Simulation summary

1. alpha-LiMgN [F4̄3m]: DFT-HSE06 total magnetic moment per atom 0.0 μB per atom
2. KSnAs [P6₃mc]: r2SCAN+rVV10 total magnetic moment per atom 0.0 μB per atom
3. V₃RuP₄ [Cmce]: DFT-PBE total magnetic moment per atom 0.0 μB per atom
4. MnCoB₈ [P2₁2₁2]: DFT-r2SCAN total magnetic moment per atom 0.2 μB per atom
5. Sc₂O₃ [Immm]: DFT-PBE total magnetic moment per atom 0.0 μB per atom
6. RuTaO₄ [Cmmm]: DFT-r2SCAN (remark: the magnetic order is undecided) total magnetic moment per atom 0.2 μB per atom
7. Hg₂BrCl [P2₁3]: r2SCAN+rVV10 total magnetic moment per atom 0.0 μB per atom
8. Mn₂Fe₂Zn [P4/nmm]: DFT-r2SCAN total magnetic moment per atom 0.0 μB per atom
9. DyPtSi [P6₃/mmc]: DFT-PBE (remark: 4f moments left out) total magnetic moment per atom 0.0 μB per atom
10. Be₂AlF₇ [C2/m]: DFT-r2SCAN total magnetic moment per atom 0.0 μB per atom
11. Cs2CoO3 [C2/m]: r2SCAN+rVV10 total magnetic moment per atom 0.0 μB per atom
12. YCo₄ [I4/mmm]: DFT-r2SCAN total magnetic moment per atom 1.3 μB per atom